Calculated properties

PET-OMat-S (machine-learned potential) gives MgCoCuO3 [Pmn21] a Hill shear modulus of 47.89 GPa, an E_VRH of 113.6 GPa, a highest Γ-point phonon frequency of the simulation cell of 518.4 1/cm, a polycrystalline Poisson's ratio ν (Hill average) of 0.186, a polycrystalline longitudinal sound velocity of 4.821 km s⁻¹ and a polycrystalline transverse sound velocity of 2.994 km s⁻¹.